Calculated properties

PBEsol+DMFT at 600 K with a fixed double counting, paramagnetic run on ZnNi6Co (space group Fm-3m), double counting: fixed, kelvin: 600 finished: charge gap of the paramagnetic DMFT solution = 0.0 eV, m*/m_band (DMFT) = 2.10, γ_DMFT per f.u. = 95.6 mJ/(mol K²), largest PM-state long-lived site magnetic moment along one axis calculated with DMFT = 1.00 μ_B, max. local √⟨m_z²⟩ (DMFT) = 1.67 μ_B
r2SCAN run on VTiN2 (space group P6_3/mmc) finished: bulk modulus B_0 = 254 GPa
r²SCAN+rVV10 run on NdCsTe4 (space group P4/nbm), (001) surface, another cut (remark: may be polar) finished: specific surface energy = 0.63 J/m²
r²SCAN+rVV10 run on SnBi2S5 (space group C2/m) finished: volume = 24.4 Å3/atom